Computed values

HISS gives monoclinic ordered Sn0.25Ge0.75Se0.25Te0.75 (space group Pm) (-1.5% isotropic strain within the (001) plane) a calculated minimum direct band gap of 0.845 eV.

SOGGA gives orthorhombic Au3NbSe2Te2 (space group Cmm2) a conduction-band effective mass of 0.27 m_e.